DFT results

MnAu2Ga (Fm-3m) by optPBE-vdW (remark: doubtful: it includes the strain energy of another functional's geometry) => E_f -0.1 eV per atom
SC16 GaAs (Pa-3), Bi substituting for As, 1 in 16 by HSE06 => calculated E_gap (HOMO-LUMO) 0.051 eV
BaSr3O4 (Pm-3m), Br substituting for O (next to 2 Ba and 4 Sr), 1 in 16 by r²SCAN+rVV10 (remark: doubtful: the moment doesn't fit the electron count, so bands are partly filled on this k-mesh) => net spin magnetisation per cell 0.694 μB, largest local magnetic moment (spin contribution) 0.016 μB
monoclinic SrZnC2N4 (P21/m), neutral Zn vacancy (V_Zn), 32-atom cell, from the pure elements by r2SCAN => E_form 4.8 eV